Calculated properties

A S dopant on an O site (S_O) (4-fold site) in tetragonal KNaGdTaO5 (P4/nmm, no. 129) (1 in 20) was studied in r2SCAN0, where its theoretical width of the largest electronic gap close to E_F equals 5.413 eV, its theoretical occupied-unoccupied gap equals 5.413 eV, its M_tot per cell equals 28 Bohr magnetons and its largest atomic spin magnetic moment equals 6.967 Bohr magnetons.